| Compound | Theory | Remark | Result |
|---|---|---|---|
| AlF3(01−12) covered by Al3Sc(111) | r2SCAN+rVV10 | this method failed a lab check: a work of adhesion's change between two substrates | ideal work of separation (W_sep) 0.580 J m-2; work of adhesion (lesser of the work of separation and twice the metal surface energy) 0.579 J m-2; Young's contact angle 128 degrees |
| Fm-3m Xe(100) on P-62m CaAgP(10-10) | r2SCAN+rVV10 | - | separation work 0.208 J m-2; shortest interatomic distance across the interface 3.36 Å; interface dipole potential -0.490 eV |
| cubic Ag(110)/cubic BaSnO3(110), lattice match 2 | r2SCAN+rVV10 | this method failed a lab check: work of separation | separation work 1.21 J m-2 |
| cubic K2PtCl6(100)/tetragonal K2PtCl4(001) | r2SCAN+rVV10 | - | separation work 0.598 J m-2; shortest interatomic distance across the interface 3.26 Å; interface dipole potential 0.703 eV |